First-principles data

| crystal | system | theory | remark | BE(Mo 3d5/2) relative to the Fermi edge with single-line experimental calibration [eV] | ΔE_B(Mo 3d5/2) relative to the substrate line [eV] | Mo 3d5/2 initial-state shift vs. the substrate line [eV] | final-state (screening) contribution to the Mo 3d5/2 binding energy shift from the substrate line [eV] |
|---|---|---|---|---|---|---|---|
| uncovered (110) face of molybdenum | surface Mo atom (bonded to 10 Mo, and to O, Cl and Mo of the adsorbate; 0.2 Å above the adsorbate-free surface's top heavy atom) beside reacted MoO2Cl2 (split into ClMo (on Mo), 2 × O (on Mo) and Cl (on Mo)), adsorbed at a surface density of 0.89 × 10¹⁴ per cm² | r²SCAN ΔSCF on r²SCAN+rVV10 geometries | its lab check passed, but had no case like this; other products may be lower | 227.96 | 0.06 | 0.17 | -0.11 |